Calculated properties

compound	symmetry	system	theory	remark	result
Ba2NiUO6	Fm-3m	interstitial Ni	r2SCAN+U	-	Ni–host binding energy for a single guest atom -2.61 eV; relaxation volume of one Ni interstitial 15.8 Å³; Δμ_tot of the cell upon incorporation of a single Ni atom 0.00 μ_B
Zr6ON	R32, no. 155	Ni_i defect	DFT-r2SCAN	-	Ni–host binding energy for a single guest atom -0.72 eV; relaxation volume of one Ni interstitial 13.5 Å³; Δμ_tot of the cell upon incorporation of a single Ni atom 0.00 μ_B
Zn3N2	Ia-3	interstitial Ni	DFT-r2SCAN	may include the filling of a band, with the framework broken	Ni–host binding energy for a single guest atom -1.95 eV
AlTa2O6	P42/mnm	interstitial Ni	DFT-r2SCAN	-	Ni–host binding energy for a single guest atom -3.40 eV; relaxation volume of one Ni interstitial 7.8 Å³; Δμ_tot of the cell upon incorporation of a single Ni atom 4 μ_B
wolframite-type scandium niobate	P2/c, no. 13	Ni_i defect	DFT-r2SCAN	-	Ni–host binding energy for a single guest atom -3.38 eV; relaxation volume of one Ni interstitial 7.3 Å³; Δμ_tot of the cell upon incorporation of a single Ni atom 0.00 μ_B
ZrTi4N	C2/c, no. 15	Ni_i defect	DFT-r2SCAN	-	Ni–host binding energy for a single guest atom -0.76 eV; relaxation volume of one Ni interstitial 13.9 Å³; Δμ_tot of the cell upon incorporation of a single Ni atom 0.00 μ_B
Ti2Ge3Si	C2221	interstitial Ni	DFT-r2SCAN	-	Ni–host binding energy for a single guest atom -0.57 eV; relaxation volume of one Ni interstitial 17.3 Å³; Δμ_tot of the cell upon incorporation of a single Ni atom 0.00 μ_B
In2Se2S	I41md	interstitial Ni	r2SCAN+rVV10	-	Ni–host binding energy for a single guest atom -0.94 eV; relaxation volume of one Ni interstitial -11.5 Å³; Δμ_tot of the cell upon incorporation of a single Ni atom 0.00 μ_B
baddeleyite (zirconia)	-	Ni_i defect	DFT-r2SCAN	-	Ni–host binding energy for a single guest atom -3.60 eV; relaxation volume of one Ni interstitial 7.8 Å³; Δμ_tot of the cell upon incorporation of a single Ni atom 0.00 μ_B
zircon-type YAsO4	I41/amd	interstitial Ni	DFT-r2SCAN	-	Ni–host binding energy for a single guest atom -2.85 eV; relaxation volume of one Ni interstitial 7.3 Å³; Δμ_tot of the cell upon incorporation of a single Ni atom 0.00 μ_B
HfMoC2	R3m	interstitial Ni	DFT-r2SCAN	-	Ni–host binding energy for a single guest atom -2.60 eV; relaxation volume of one Ni interstitial 10.9 Å³; Δμ_tot of the cell upon incorporation of a single Ni atom 0.00 μ_B
Zr3Al3C	Fd-3m	interstitial Ni	DFT-r2SCAN	-	Ni–host binding energy for a single guest atom -1.33 eV; relaxation volume of one Ni interstitial 12.6 Å³; Δμ_tot of the cell upon incorporation of a single Ni atom 0.00 μ_B
Ti3GaC2	P63/mmc	interstitial Ni	DFT-r2SCAN	-	Ni–host binding energy for a single guest atom -0.34 eV; relaxation volume of one Ni interstitial 6.9 Å³; Δμ_tot of the cell upon incorporation of a single Ni atom 0.00 μ_B
Pt3Ge2	Pnma, no. 62	Ni_i defect	DFT-r2SCAN	-	Ni–host binding energy for a single guest atom -0.34 eV; relaxation volume of one Ni interstitial 7.5 Å³; Δμ_tot of the cell upon incorporation of a single Ni atom 0.00 μ_B
ordered W0.5Mo0.5	Fd-3m, no. 227	Ni_i defect	DFT-r2SCAN	-	Ni–host binding energy for a single guest atom -6.13 eV; relaxation volume of one Ni interstitial 18.0 Å³; Δμ_tot of the cell upon incorporation of a single Ni atom 0.00 μ_B
Zr3GaC	Cmcm, no. 63	Ni_i defect	DFT-r2SCAN	-	Ni–host binding energy for a single guest atom -1.49 eV; relaxation volume of one Ni interstitial 13.8 Å³; Δμ_tot of the cell upon incorporation of a single Ni atom 0.00 μ_B
ordered InAs0.75P0.25	P-43m, no. 215	Ni_i defect	r2SCAN+rVV10	may include the filling of a band	Ni–host binding energy for a single guest atom -1.47 eV
Hg2CdTe2S	Cmc21	interstitial Ni	r2SCAN+rVV10	may include the filling of a band	Ni–host binding energy for a single guest atom -1.26 eV
ordered In0.75Al0.25N	Cm, no. 8	Ni_i defect	DFT-r2SCAN	may include the filling of a band, with the framework broken	Ni–host binding energy for a single guest atom -2.55 eV
W5N6	P6_3/mcm, no. 193	Ni_i defect	DFT-r2SCAN	-	Ni–host binding energy for a single guest atom -2.05 eV; relaxation volume of one Ni interstitial 3.4 Å³; Δμ_tot of the cell upon incorporation of a single Ni atom 0.00 μ_B
pyrite-type platinum pernitride	-	Ni_i defect	DFT-r2SCAN	-	Ni–host binding energy for a single guest atom -8.40 eV; relaxation volume of one Ni interstitial 18.4 Å³; Δμ_tot of the cell upon incorporation of a single Ni atom 0.00 μ_B
Nb3Ge2	P4/mbm, no. 127	Ni_i defect	DFT-PBEsol	-	Ni–host binding energy for a single guest atom -0.88 eV; relaxation volume of one Ni interstitial 10.0 Å³; Δμ_tot of the cell upon incorporation of a single Ni atom 0.00 μ_B
Sc2ZnN	Cmcm, no. 63	Ni_i defect	DFT-r2SCAN	-	Ni–host binding energy for a single guest atom -0.27 eV; relaxation volume of one Ni interstitial 8.5 Å³; Δμ_tot of the cell upon incorporation of a single Ni atom 0.00 μ_B
Ni2Si3	P6_3/mmc, no. 194	Ni_i defect	DFT-r2SCAN	-	Ni–host binding energy for a single guest atom 0.67 eV; relaxation volume of one Ni interstitial 9.2 Å³; Δμ_tot of the cell upon incorporation of a single Ni atom 0.00 μ_B
orthorhombic barium metasilicate	-	Ni_i defect	DFT-r2SCAN	-	Ni–host binding energy for a single guest atom -3.02 eV; relaxation volume of one Ni interstitial 18.7 Å³; Δμ_tot of the cell upon incorporation of a single Ni atom 0.00 μ_B
Ta4BTe8	Pbam, no. 55	Ni_i defect	r2SCAN+rVV10	-	Ni–host binding energy for a single guest atom 0.15 eV; relaxation volume of one Ni interstitial 4.1 Å³; Δμ_tot of the cell upon incorporation of a single Ni atom 0.00 μ_B
CoSi4	I4/mmm	interstitial Ni	DFT-r2SCAN	-	Ni–host binding energy for a single guest atom 0.96 eV; relaxation volume of one Ni interstitial 4.7 Å³; Δμ_tot of the cell upon incorporation of a single Ni atom 0.00 μ_B
BaCu10P4	C2/m, no. 12	Ni_i defect	DFT-r2SCAN	with one Cu atom pushed out of its site, with the framework broken	Ni–host binding energy for a single guest atom -0.28 eV
HgSb2	P-3m1, no. 164	Ni_i defect	r2SCAN+rVV10	-	Ni–host binding energy for a single guest atom -0.22 eV; relaxation volume of one Ni interstitial -0.9 Å³; Δμ_tot of the cell upon incorporation of a single Ni atom 0.00 μ_B
CuGeAsTe	R3m, no. 160	Ni_i defect	r2SCAN+rVV10	with one Cu atom pushed out of its site, with the framework broken	Ni–host binding energy for a single guest atom -0.59 eV
Zr2AlC MAX phase	P6_3/mmc, no. 194	Ni_i defect	DFT-r2SCAN	-	Ni–host binding energy for a single guest atom 1.02 eV; relaxation volume of one Ni interstitial 1.9 Å³; Δμ_tot of the cell upon incorporation of a single Ni atom 0.00 μ_B
Sc2Rh6P	Fm-3m, no. 225	Ni_i defect	DFT-r2SCAN	-	Ni–host binding energy for a single guest atom -2.32 eV; relaxation volume of one Ni interstitial 12.8 Å³; Δμ_tot of the cell upon incorporation of a single Ni atom 0.00 μ_B